formula & system & functional & remark & result \\
\hline
amorphous gallium-zinc oxide (1:1 Ga:Zn) & Zn atom (bonded to 4 O; 3.81 Å from the defect) at an O vacancy holding one H (charge -1; as H on metal; the missing O was bonded to 2 Ga and 1 Zn; nearest metals Ga at 1.2 Å, Ga at 1.7 Å, Zn at 2.7 Å, Ga at 3.5 Å and Zn at 3.6 Å) & HSE06 on r²SCAN geometries & such values missed their lab check; a learned potential made the glass; metals trap two of the electrons & ⁶⁷Zn C_Q 18.8 MHz \\
amorphous indium-zinc oxide (1:3 In:Zn) & Zn atom (bonded to 4 O; 2.67 Å from the defect) at an O vacancy (charge +2; the missing O was bonded to 1 In and 3 Zn; nearest metals Zn at 2.4 Å, In at 2.4 Å, Zn at 2.5 Å, Zn at 2.7 Å and Zn at 2.9 Å) & LAK on r²SCAN geometries & such values missed their lab check; a learned potential made the glass & ⁶⁷Zn C_Q 24.9 MHz \\
amorphous indium-zinc oxide (1:1 In:Zn) & Zn atom (bonded to 4 O and 1 H; to 4 O without the defect; 2.19 Å from the defect) at interstitial H (charge -1; as H on metal; nearest metals Zn at 1.6 Å, In at 1.9 Å, Zn at 2.2 Å, In at 3.2 Å and In at 3.2 Å) & r²SCAN & such values missed their lab check; a learned potential made the glass; usually not the lowest form at this charge & ⁶⁷Zn C_Q -14.1 MHz; η (EFG) 0.69 \\
amorphous indium-zinc oxide (1:5 In:Zn) & Zn atom (bonded to 4 O; 3.64 Å from the defect) at an O vacancy holding one H (charge +1; as H on metal; the missing O was bonded to 4 Zn; nearest metals Zn at 1.9 Å, Zn at 2.0 Å, Zn at 2.1 Å, Zn at 3.1 Å and Zn at 3.1 Å) & r²SCAN & such values missed their lab check; a learned potential made the glass & ⁶⁷Zn C_Q 29.1 MHz; η (EFG) 0.03 \\
amorphous Ga-Zn oxide (Ga:Zn = 1:2) & Zn atom (bonded to 4 O; 3.82 Å from the defect) at an O vacancy holding one H (charge +1; as H on metal; the missing O was bonded to 2 Ga and 1 Zn; nearest metals Zn at 1.9 Å, Ga at 2.0 Å, Ga at 2.4 Å, Zn at 3.2 Å and Ga at 3.3 Å) & LAK on r²SCAN geometries & such values missed their lab check; a learned potential made the glass & ⁶⁷Zn C_Q 29.5 MHz \\
amorphous gallium-zinc oxide (1:5 Ga:Zn) & Zn atom (bonded to 4 O at 1.92 to 2.08 Å) (the higher in coupling of 2 such), melt-quench model no. 6, without defects & r²SCAN with semicore states & such values missed their lab check; a learned potential made the glass & ⁶⁷Zn C_Q 23.9 MHz \\
amorphous multicomponent oxide with In, Ga and Zn cations in a mole ratio of 3:2:1 & Zn atom (bonded to 4 O and 1 H; to 5 O without the defect; 1.89 Å from the defect) at an O vacancy holding one H (charge +1; as H on metal; the missing O was bonded to 1 Ga and 3 Zn; nearest metals Ga at 1.8 Å, Zn at 2.1 Å, Zn at 2.4 Å, Zn at 2.5 Å and In at 3.2 Å) & HSE06 on r²SCAN geometries & such values missed their lab check; a learned potential made the glass & ⁶⁷Zn C_Q 25.5 MHz \\
amorphous gallium-zinc oxide (2:1 Ga:Zn) & Zn atom (bonded to 4 O; 3.82 Å from the defect) at an O vacancy (charge 0; the missing O was bonded to 3 Ga; nearest metals Ga at 1.4 Å, Ga at 1.6 Å, Ga at 2.0 Å, Zn at 3.4 Å and Ga at 3.5 Å) & r²SCAN & such values missed their lab check; a learned potential made the glass & ⁶⁷Zn C_Q -32.2 MHz; η (EFG) 0.47 \\
amorphous multicomponent oxide with In, Ga and Zn cations in a mole ratio of 2:3:1 & Zn atom (with a share of the trapped electrons; neighbours O at 1.96 and 2.02 Å; H at 1.84 Å; nearest metal Ga at 2.46 Å; 1.58 Å from the defect) at an O vacancy holding one H (charge -1; as H on metal; the missing O was bonded to 1 In, 2 Ga and 1 Zn; nearest metals Zn at 1.6 Å, Ga at 2.0 Å, Ga at 2.1 Å, In at 2.5 Å and Ga at 2.9 Å) & LAK on r²SCAN geometries & such values missed their lab check; a learned potential made the glass; it may ionize in a larger cell; metals trap two of the electrons, and in HSE06 such forms are almost never as stable as charge +1 & ⁶⁷Zn C_Q 21.3 MHz; η (EFG) 0.68 \\
amorphous multicomponent oxide with In, Ga and Zn cations in a mole ratio of 2:1:3 & Zn atom (bonded to 4 O; 2.25 Å from the defect) at two interstitial H from a split H2 (charge 0; as one H on metal and a hydroxyl; the metals nearest to either H are Zn at 1.7 Å, Zn at 1.8 Å, Zn at 2.2 Å, In at 2.6 Å and In at 2.8 Å) & HSE06 on r²SCAN geometries & such values missed their lab check; a learned potential made the glass & ⁶⁷Zn C_Q 14.8 MHz \\
amorphous multicomponent oxide with In, Ga and Zn cations in a mole ratio of 5:1:6 & Zn atom (bonded to 5 O; 2.61 Å from the defect) at interstitial H (charge +1; as a hydroxyl; nearest metals Zn at 2.4 Å, Ga at 2.6 Å, Zn at 2.6 Å, Zn at 2.7 Å and In at 2.8 Å) & LAK on r²SCAN geometries & such values missed their lab check; a learned potential made the glass; the sign means little, as η is near 1 & ⁶⁷Zn C_Q -18.2 MHz \\
amorphous indium-zinc oxide (2:1 In:Zn) & Zn atom (bonded to 4 O; 3.34 Å from the defect) at an O vacancy holding one H (charge -1; as H on metal; the missing O was bonded to 2 In and 2 Zn; nearest metals Zn at 1.8 Å, In at 1.8 Å, Zn at 2.3 Å, In at 2.3 Å and Zn at 3.3 Å) & HSE06 on r²SCAN geometries & such values missed their lab check; a learned potential made the glass; the structure isn't a minimum in HSE06; it may ionize in a larger cell; metals trap two of the electrons, and in HSE06 such forms are almost never as stable as charge +1; the sign means little, as η is near 1 & ⁶⁷Zn C_Q 22.4 MHz \\
amorphous multicomponent oxide with In, Ga and Zn cations in a mole ratio of 3:1:1 & Zn atom (bonded to 4 O; 3.26 Å from the defect) at interstitial H (charge -1; as a hydroxyl; nearest metals Ga at 2.5 Å, In at 2.6 Å, In at 2.7 Å, Zn at 2.8 Å and In at 2.8 Å) & LAK on r²SCAN geometries & such values missed their lab check; a learned potential made the glass; it may ionize in a larger cell; metals trap two of the electrons, and in HSE06 such forms are almost never as stable as charge +1 & ⁶⁷Zn C_Q -27.0 MHz \\
amorphous indium-zinc oxide (1:2 In:Zn) & Zn atom (bonded to 4 O; 2.89 Å from the defect) at an O vacancy holding one H (charge +1; as H on metal; the missing O was bonded to 3 Zn; nearest metals Zn at 1.7 Å, Zn at 1.8 Å, Zn at 2.7 Å, Zn at 2.9 Å and Zn at 3.2 Å) & r²SCAN & such values missed their lab check; a learned potential made the glass; the sign means little, as η is near 1 & ⁶⁷Zn C_Q -22.7 MHz; η (EFG) 0.92 \\
amorphous gallium-zinc oxide (5:1 Ga:Zn) & Zn atom (bonded to 4 O; 2.34 Å from the defect) at interstitial H (charge +1; as a hydroxyl; nearest metals Ga at 2.3 Å, Zn at 2.3 Å, Ga at 2.7 Å, Ga at 3.0 Å and Ga at 3.6 Å) & r²SCAN & such values missed their lab check; a learned potential made the glass & ⁶⁷Zn C_Q -16.2 MHz; η (EFG) 0.17 \\
amorphous multicomponent oxide with In, Ga and Zn cations in a mole ratio of 2:1:2 & Zn atom (with a share of the trapped electrons; neighbours O at 1.89, 1.89 and 1.93 Å; nearest metal Zn at 2.85 Å; 2.54 Å from the defect) at an O vacancy (charge 0; the missing O was bonded to 1 In and 3 Zn; nearest metals Zn at 1.5 Å, In at 1.9 Å, Zn at 2.3 Å, Zn at 2.5 Å and Zn at 3.7 Å) & HSE06 on r²SCAN geometries & such values missed their lab check; a learned potential made the glass & ⁶⁷Zn C_Q 49.7 MHz; η (EFG) 0.38 \\
amorphous multicomponent oxide with In, Ga and Zn cations in a mole ratio of 5:1:3 & Zn atom (bonded to 4 O; 3.85 Å from the defect) at interstitial H (charge -1; as a hydroxyl; nearest metals In at 2.3 Å, Zn at 2.5 Å, In at 2.5 Å, In at 2.7 Å and Zn at 3.0 Å) & HSE06 on r²SCAN geometries & such values missed their lab check; a learned potential made the glass; metals trap two of the electrons, and in HSE06 such forms are almost never as stable as charge +1; includes a lasting rearrangement of the glass & ⁶⁷Zn C_Q 21.0 MHz \\
amorphous In-Ga-Zn oxide (In:Ga:Zn = 1:3:6) & Zn atom (bonded to 4 O; 2.74 Å from the defect) at an O vacancy holding two H (charge +2; as one H on metal and a hydroxyl; the missing O was bonded to 2 Ga and 1 Zn; nearest metals Ga at 1.8 Å, Ga at 1.9 Å, Zn at 2.6 Å, Zn at 3.2 Å and Ga at 3.4 Å) & HSE06 on r²SCAN geometries & such values missed their lab check; a learned potential made the glass & ⁶⁷Zn C_Q 18.9 MHz \\
amorphous multicomponent oxide with In, Ga and Zn cations in a mole ratio of 3:1:2 & Zn atom (bonded to 4 O and 1 H; to 4 O without the defect; 1.90 Å from the defect) at two interstitial H from a split H2 (charge 0; as one H on metal and a hydroxyl; the metals nearest to either H are Zn at 1.6 Å, Zn at 1.9 Å, Ga at 2.3 Å, Zn at 2.5 Å and In at 2.7 Å) & LAK on r²SCAN geometries & such values missed their lab check; a learned potential made the glass; includes a lasting rearrangement of the glass & ⁶⁷Zn C_Q -29.1 MHz \\
amorphous form of InGaZnO4 & Zn atom (neighbours O at 1.92, 1.98 and 2.14 Å; H at 1.64 Å; nearest metal Zn at 2.72 Å; 1.64 Å from the defect) at an O vacancy with one H 4.2 Å away (charge -1; as H on metal; the missing O was bonded to 2 In, 1 Ga and 1 Zn; the metals nearest to the vacant site are In at 1.6 Å, In at 2.0 Å, Zn at 2.2 Å, Ga at 3.3 Å and Ga at 3.4 Å) & r²SCAN & such values missed their lab check; a learned potential made the glass; metals trap two of the electrons, and in HSE06 such forms are almost never as stable as charge +1; the sign means little, as η is near 1 & ⁶⁷Zn C_Q 22.5 MHz; η (EFG) 0.95 \\
amorphous In-Ga-Zn oxide (In:Ga:Zn = 1:3:2) & Zn atom (bonded to 4 O; 3.73 Å from the defect) at an O vacancy (charge 0; the missing O was bonded to 2 In and 1 Ga; nearest metals In at 1.3 Å, In at 1.8 Å, Ga at 2.9 Å, Zn at 3.3 Å and Zn at 3.5 Å) & HSE06 on r²SCAN geometries & such values missed their lab check; a learned potential made the glass & ⁶⁷Zn C_Q 28.6 MHz \\
amorphous multicomponent oxide with In, Ga and Zn cations in a mole ratio of 1:4:1 & Zn atom (bonded to 4 O; 2.64 Å from the defect) at an O vacancy holding one H (charge -1; as H on metal; the missing O was bonded to 2 Ga and 1 Zn; nearest metals Ga at 1.5 Å, Ga at 1.5 Å, Zn at 2.1 Å, Zn at 3.5 Å and Zn at 3.6 Å) & LAK on r²SCAN geometries & such values missed their lab check; a learned potential made the glass; metals trap two of the electrons, and in HSE06 such forms are almost never as stable as charge +1 & ⁶⁷Zn C_Q 40.4 MHz \\